Computed values

compound	symmetry	method	remark	bulk modulus B [GPa]
Zn$_{3}$BaSi	P4/nmm, #129	r2SCAN	-	46
Ag$_{3}$TeO$_{3}$F$_{3}$	R3, #146	PBEsol	-	48
SnZn$_{2}$GeAs$_{4}$	Aem2, #39	PET-OMat-S (machine-learned potential)	-	53
PbNbNO2	P4/mmm	CHGNet 0.3.0 (machine-learned potential)	-	173
AgAlBa$_{2}$O$_{4}$	P4/mmm, #123	SevenNet-0 (machine-learned potential)	-	78
BeCd2SSe2	Cm	PBEsol	-	62
Pd$_{2}$Mn	Cmcm, #63	r2SCAN	not the ground state	149
Sc4C3P	R-3m	PBEsol	-	137
WCeO$_{4}$	C2/c, #15	CHGNet 0.3.0 (machine-learned potential)	-	98
Na2PtO3	C2/m	MACE-MPA-0 (machine-learned potential)	-	87
NbRuCoAl	F-43m	r2SCAN	-	215
Mn$_{3}$Mg$_{2}$S$_{2}$Te$_{3}$	R3m, #160	MACE-MPA-0 (machine-learned potential)	-	39
Co$_{8}$AgNiPt$_{2}$	P2/m, #10	EAM (force field)	-	181
Al$_{3}$Ag$_{5}$	P3m1, #156	PET-OMat-S (machine-learned potential)	-	84
Cu$_{5}$NiRu$_{4}$	P3m1, #156	MACE-MPA-0 (machine-learned potential)	-	189
FeB$_{2}$	P6/mmm, #191	SevenNet-0 (machine-learned potential)	-	245